First-principles data

compound, case, method, remark, gas-phase electronic contribution to ΔG‡ at 25 °C [kJ/mol], continuum solvation contribution to ΔG‡ at 25 °C [kJ/mol], ΔZPVE term in ΔG‡ (25 °C) [kJ/mol], thermal enthalpy term in the activation free energy at 25 °C [kJ/mol], −TΔ‡S (25 °C) [kJ/mol]
aqueous cleavage of the Si-O bond of Si(OSiH3)2(SiH3)-OSiH3 (a cluster model of silicon's native oxide) by water (helped by H3PO4), "reactants plus 3 explicit H2O, etchant conc. 1 M, direct non-adduct route", ωB97M-V/SMD//B3LYP-D4, this method missed its lab check, 32.8, -5.3, 2.6, -4.1, 70.8